First-principles data

1. fluorinated monoclinic HfO2(-111), with 18.3 F per nm², one impact of a neutral 75 eV Ar atom, incident along the normal, aimed at a point 0.1 Å from the highest atom, which is F, on a line that passes 0.08 Å from F 1.8 Å above the top and 0.69 Å from Hf at the top, slab at 0 K: r2SCAN molecular dynamics (remark: one trajectory, not a mean) maximum depth d_max of Ar below the topmost host atom (negative above it) -2.11 Å, minimum over time of the distance from the projectile to the nearest F atom 1.14 Å, minimum over time of the distance from the projectile to the nearest Hf atom 2.40 Å, maximum recoil energy Er,max of O slab atoms 2.71 eV, maximum recoil energy Er,max of Hf slab atoms 14.55 eV, maximum recoil energy Er,max of F slab atoms 44.80 eV
2. restructured variant of non-crystalline Si3N4 carrying both NH and F, one impact of a neutral 35 eV Ar atom, polar angle 0°, aim 0.1 Å from highest Si, trajectory clearing F at 0.6 Å above the top by 0.69 Å and Si at 0.8 Å below the top by 0.10 Å, T_slab = 0 K: r2SCAN molecular dynamics (remark: one trajectory, not a mean; a learned potential made the glass) maximum depth d_max of Ar below the topmost host atom (negative above it) -0.24 Å, minimum over time of the distance from the projectile to the nearest F atom 1.52 Å, minimum over time of the distance from the projectile to the nearest N atom 1.95 Å, minimum over time of the distance from the projectile to the nearest Si atom 1.98 Å